Computed values

Cs2 La2 S1 Se1 Te2 (No. 6) | DFT-r2SCAN | formation energy referenced to the R3m phases of LaCsSeTe and LaCsSTe 1.401 meV per atom